First-principles data

compound & space group & system & method & result \\
\hline
BaSrTa₂O₆ & P4/mmm, no. 123 & - & vdW-DF2 & density of electronic states g(E) within roughly 0.2 eV on either side of the Fermi level 0.282 states/eV per atom; Hill shear modulus 81.13 GPa; Hill Young's modulus E_H 209.2 GPa; C11 320.1 GPa; C12 87.76 GPa; C13 89.36 GPa \\
Zr₂S₃Se & P3m1, no. 156 & on the lattice of Mo2S3Se & r2SCAN+D3(BJ) & density of electronic states g(E) within roughly 0.2 eV on either side of the Fermi level 0.358 states/eV per atom \\